First-principles data

Hf-Fe-Zn compound Hf2FeZn (P4/mmm) by DFT-PBEsol => MAE per unit volume (positive for easy-axis anisotropy) -0.200 MJ/m³, mL (most magnetic element) 0.024 μ_B, Poisson's ratio (Hill) 0.330, longitudinal sound velocity vl (polycrystalline) 4.206 km s⁻¹, speed of sound (shear waves, polycrystal) 2.118 km s⁻¹, Debye temperature from elastic constants 279.7 K
Mn-Cd-Al compound MnCdAl2 (I4/mmm) by DFT (LDA) (remark: not the ground state) => MAE per unit volume (positive for easy-axis anisotropy) 0.103 MJ/m³, mL (most magnetic element) 0.043 μ_B, Poisson's ratio (Hill) 0.284
Cr-Pd compound CrPd (P4/mmm) by DFT-PBEsol => MAE per unit volume (positive for easy-axis anisotropy) 0.473 MJ/m³, mL (most magnetic element) -0.008 μ_B, Poisson's ratio (Hill) 0.228, longitudinal sound velocity vl (polycrystalline) 5.268 km s⁻¹, speed of sound (shear waves, polycrystal) 3.127 km s⁻¹, Debye temperature from elastic constants 434.0 K